Simulation summary

## isolated slab with 6 metal-atom layers built from bulk ferroelectric Pca21 HfO$_2$ in the (100) orientation, neodymium substituted for hafnium in the outermost cation layer, 2 Nd and 1 oxygen vacancy per 51 Å² (1×2) cell, bare surfaces, polar axis along c
r²SCAN+rVV10 results
remark: this method missed its lab check; the doped film is only metastable; includes a lasting rearrangement of the host; the doped film is only metastable with the dopants in the middle; includes a rearrangement of a face with the dopants in the middle
segregation energy from the film's middle (negative if favorable): -1.149 eV per Nd

## isolated slab with 6 metal-atom layers built from bulk ferroelectric Pca21 Hf$_{0.5}$Zr$_{0.5}$O$_2$ in the (001) orientation, c-axis polar, Hf and Zr planes alternating, (1×2) cell, 2 OH⁻ adsorbed at the positive polar face and 2 H⁺ at the negative polar face, 2 Nd substituted for Hf and 1 O vacancy in each 53 Å² cell, dopants in the first cation layer of the negative polar face
PBEsol on r²SCAN+rVV10 geometries results
remark: the same calculation in r2SCAN+rVV10 missed its lab check; the doped film is only metastable with the dopants in the middle; includes a rearrangement of a face with the dopants in the middle
segregation energy from the film's middle (negative if favorable): -0.479 eV per Nd